First-principles data

* Pt8 W1 [No. 139]: GAM mean density of states in a window of roughly ±0.4 eV centred on E$_{F}$ 0.864 states/eV per atom
* In1 Sb1 Sn1 [No. 160], Cd replacing In (Cd$_\text{In}$) (site 1 of 2), 1 in 8: DFT-r2SCAN mean density of states in a window of roughly ±0.4 eV centred on E$_{F}$ 0.364 states/eV per atom
* Co1 Fe1 Ni4 S8 [No. 119], neutral Co self-interstitial (Co$_\text{i}$), 28-atom cell, from the pure elements: r2SCAN+rVV10 ΔE$_{f}$ 0.49 eV
* Ga3Al4N7 [R-3m], Zn substituting for Al (site 2 of 2), 25% Zn: DFT-r2SCAN (remark: doubtful: the moment doesn't fit the electron count, so bands are partly filled on this k-mesh) net spin magnetic moment per cell 0.839 μB, largest local magnetic moment (spin contribution) 0.362 μB
* Ca2 Fe1 P2 Ru3 Si2 [No. 5]: mBEEF (remark: doubtful: it includes the strain energy of another functional's geometry) formation energy per atom -0.74 eV/atom
* Au2 In6 Sn1 [No. 164], (10$\bar{1}$0) surface, 12.1 Å film: DFT-r2SCAN specific surface energy 0.61 J m-2
* L21 TiCo$_{2}$Al, Y replacing Ti (Y$_\text{Ti}$), 1 in 8: DFT-r2SCAN substitutional energy 2.20 eV
* Se1 Te1 Zr1 [No. 11]: r2SCAN+D3(BJ) unit-cell edge length a 6.590 angstrom, cell parameter along the b axis 3.891 angstrom, unit-cell edge length c 6.734 angstrom, lattice parameter β (conventional cell) 91.76 deg
* Au8 Rh1 [No. 139], (110) surface, 12.1 Å film: DFT-PBEsol mean density of states in a window of roughly ±0.2 eV centred on E$_{F}$ 0.519 states/eV per atom
* Cd1 Te3 Zn2 [No. 36], (100) surface, 6.6 Å film: DFT (LDA) valence band maximum below the vacuum level 5.78 eV
* Ag2 Rh1 Sr5 [No. 2], Ru replacing Rh (Ru$_\text{Rh}$), 1 in 4: DFT-r2SCAN unit-cell edge length a 7.458 angstrom, cell parameter along the b axis 8.437 angstrom, unit-cell edge length c 9.836 angstrom, average distance from the impurity site to the 6 nearest atoms 2.956 angstrom, lattice volume change on a per-atom basis -0.442 %
* Cu2 Sc2 Zn1 [No. 127], (100) surface, 7.0 Å film: DFT-PBEsol theoretical band gap 0.00 eV